Crystal  Space group  Case  Method  Remark  Result
Ni6Pt (100) surface  C2/m, monoclinic  film 10.0 angstroms in thickness  MACE-MPA-0 (machine-learned potential)  -  specific surface energy 2.69 J/m2
TaNb2CN2  P3m1  W substituting for Nb (next to 6 N), 1 in 8  PBEsol  -  DOS within ~0.4 eV of E_F 0.303 states/eV per atom
CdCl2  -  sheet  PBEsol  -  electron affinity χ 3.96 eV
breithauptite (NiSb)  P6_3/mmc, hexagonal  (11-20) slab, film 3.9 angstroms in thickness  PBEsol  -  DOS within ~0.4 eV of E_F 0.511 states/eV per atom
Rh  -  (111) slab, approximately 11 Å thick, with Cu on the outermost Rh sites  PW91  -  DOS within ~0.2 eV of E_F 1.130 states/eV per atom
Si2VZr (100) surface  Pmn2_1, orthorhombic  film 3.7 angstroms in thickness  LDA  -  average nearest-neighbour interatomic distance 2.462 Å; separation of the film's two opposite outermost atomic planes 2.144 Å; minimum interatomic distance 2.384 Å
CGa2O (11-20) surface  P3m1, trigonal  film 5.0 angstroms in thickness  PBEsol  doubtful  DOS within ~0.2 eV of E_F 0.154 states/eV per atom
InN  F-43m, cubic  -  PBE  -  maximum zone-centre vibrational frequency of the computational cell 539.0 1/cm
CHfNTi  P4/mmm, tetragonal  Mn-on-Ti substitution (MnTi), sublattice concentration 1/8  PBE  doubtful  DOS within ~0.4 eV of E_F 0.343 states/eV per atom
MoSi4Ti (110) surface  F222, orthorhombic  film 6.1 angstroms in thickness  RPBE  -  vacuum work function 4.14 eV
Cs5Sb3Sr2  I4/mmm, tetragonal  -  PET-OMat-S+D3(BJ) (machine-learned potential)  -  G_Hill 8.54 GPa; Young's modulus E in the Hill approximation 21.74 GPa; elastic stiffness c11 26.78 GPa; elastic stiffness c12 11.81 GPa; elastic stiffness c13 9.59 GPa; elastic stiffness c33 27.74 GPa
Al4C2Si  -  (11-20) slab, thickness ≈ 7 Å, indices referred to the ordered cell  PBEsol  -  ionization potential 4.14 eV